DFT results

reaction Zn(dmap)* → Zn* + dmap* on Cu(111), dmap: 1-dimethylamino-2-propoxide by optB88-vdW//rev-vdW-DF2 (remark: this method puts whole depositions too far uphill) => reaction energy (each species adsorbed separately) 0.31 eV
charge-compensated Y/Gd co-doped polar orthorhombic HfO₂ (Pca2_1) with Y on 3.12% and Gd on 3.12% of cation sites and vacancies on 1.56% of O sites, stress-free, one quasi-random Hf30YGdO63 cell by HSE06 on r²SCAN+rVV10 geometries (remark: not checked against measurements; 4f levels left out) => calculated band gap (counting any defect levels) 4.91 eV
gaseous MgCpBr, name: bromo(cyclopentadienyl)magnesium by binary-encounter-Bethe (BEB) theory on Hartree-Fock orbitals with an ωB97M-V threshold (remark: not checked against measurements) => electron-impact ionization rate coefficient (Maxwellian electrons, kT = 2 eV) 7.1e-16 m³/s, electron-impact ionization rate coefficient (Maxwellian electrons, kT = 3 eV) 5e-15 m³/s, electron-impact ionization rate coefficient (Maxwellian electrons, kT = 5 eV) 2.9e-14 m³/s, electron-impact ionization rate coefficient (Maxwellian electrons, kT = 10 eV) 1.3e-13 m³/s
N_Rh defect 5.2 Å below the Rh(110) surface, N relaxes off the site by RPBE on rescaled rev-vdW-DF2 geometries (remark: the same calculation in rev-vdW-DF2 missed its lab check on pure metals) => substitution energy (N taken from gaseous NH3 minus 3/2 H2, Rh returned to solid Rh) 3.55 eV
a-Si₃N₄ with 4.3 NH₂/nm² and 4.3 NH/nm², reaction N-H* + Ru(EtCp)(dmpd) → N-Ru(dmpd)* + EtCpH (Ru(EtCp)(dmpd) = (2,4-dimethylpentadienyl)(ethylcyclopentadienyl)ruthenium), 1.16 nm² cell by r²SCAN+rVV10 (remark: not checked against measurements; its edge-sharing tetrahedra may be unusually reactive; one patch of a glass that a learned potential made; the slab has a lower form) => reaction energy (from the separated reactants to the adsorbed products) 0.61 eV, reaction energy (from the separated reactants to the separated products) 1.54 eV, desorption energy of the gaseous product 0.92 eV
C₂H₃⁻ + H dissociation channel of electron attachment to an isolated C₂H₄ molecule, parent molecule: ethylene by CCSD(T)//ωB97X-D3(BJ) (remark: not checked against measurements) => thermochemical threshold energy at 0 K 4.03 eV
cobalt disilicide, A-type step on the (111) surface, fluorite structure, unreconstructed, terrace ending in a whole Si-Co-Si layer, one layer high, from the vicinal (113) surface with terraces 5.4 Å wide, third lowest-energy edge termination in PBEsol at midway chemical potentials, whose least coordinated atom is Co with 4 neighbours, with 1 fewer Si atom per period than the crystal and its terraces would have by RPBE on rescaled PBEsol geometries (remark: the same calculation in r2SCAN+rVV10 missed its lab check) => step formation energy per period (chemical potentials midway between the pure elements' limits) 1170 meV, step formation energy per length (chemical potentials midway between the pure elements' limits) 307.2 meV/Å, step formation energy per period (Co-rich, at pure Co's chemical potential) 852 meV, step formation energy per period (Si-rich, at pure Si's chemical potential) 1488 meV
clean Mo(110) surface after uptake of 3.6 Cl atoms/nm², 0.84 nm² cell by r²SCAN+rVV10 => number of broken back bonds in the cell 0.0
gas-phase dissociative ionization e⁻ + Mo(NtBu)(NH2)2 → Mo(NtBu)(NH2)⁺ + NH2 + 2 e⁻ by PBE0-D3(BJ)//ωB97X-D3(BJ) (remark: not checked against measurements; a ground state's spin is unsure) => thermochemical threshold energy at 0 K 9.73 eV
cubic carbon in Fd3̄m, Cu_C defect, net spin 2 μB at charge +1 and 3 μB at charge 0 by r2SCAN (remark: the spin is unsure; this method missed its lab check) => transition level above valence band (+1/0) 0.54 eV, transition level below conduction band (+1/0) 3.82 eV
zincblende Si₀.₅Ge₀.₅, (P_Si + Vac_Si) complex, an ordered alloy, charge 0, spin 1/2, about C1 symmetry, nucleus: Ge with 3 Si at 2.40 to 2.41 Å, with the most spin by DD-PBE0 on HSE06 geometries (remark: the ground state is unsure; the isotropic part lacks core polarization) => isotropic ⁷³Ge hyperfine coupling a -158 MHz, axial ⁷³Ge hyperfine coupling b (A∥ = a + 2b) -16.1 MHz
zirconium interstitial in amorphous TaN, relaxed from the largest voids, mean over sites by PBEsol on r²SCAN geometries (remark: the same calculation in r2SCAN missed its lab check; a learned potential made the glass; single hops understate the barrier to diffusion) => barrier of the easiest single hop 2.59 eV, solution energy at the easiest hop's saddle (against bulk Zr) 0.99 eV